DFT results

With r2SCAN+rVV10 with HSE06 band edges, we obtain for F-43m GaP(100) on Pnma CuSbS2(001) a valence band offset ΔE_v (positive if lower in the substrate) of 0.0853 eV and a conduction band offset ΔE_c (positive if lower in the substrate) of 0.658 eV.

Calculations on CaF2(111) covered by Mo2N(101) with r2SCAN+rVV10 yield a closest atomic contact across the interface of 2.17 Å and a dipole potential step across the interface of 1.31 eV.

Calculations on orthorhombic Sc2Ge [Cmcm] (nonmagnetic calculation) with r2SCAN yield a mean atomic volume of 21.0 Å3/atom.

Calculations on CaO(100) covered by BaNiO3(11-20) with r2SCAN+rVV10 yield a work of separation of 0.826 J m⁻², a closest atomic contact across the interface of 2.29 Å and a dipole potential step across the interface of 0.617 eV.

With r2SCAN+rVV10, we obtain for BeTe(110) covered by Mo5Si3(110) a closest atomic contact across the interface of 2.22 Å and a dipole potential step across the interface of 0.405 eV.

Calculations on BaWO4(101) covered by HoTl(110) with r2SCAN+rVV10 (remark: this method failed a lab check: work of separation) yield a work of separation of 0.850 J m⁻².

Calculations on a CoSi2(111) contact to MgAl2Se4(0001), fit 2 with r2SCAN+rVV10 with HSE06 band edges (remark: this method failed a lab check: a barrier's change between two metals on one substrate) yield a Schottky barrier Φ_n of 1.33 eV and a Schottky barrier Φ_p of 0.630 eV.

With r2SCAN+rVV10 with HSE06 band edges, we obtain for the 2D heterostructure HfS2/PbI2 (remark: this method failed a lab check: barrier for holes) a valence band offset ΔE_v (positive if lower in the top layer) of 0.0822 eV.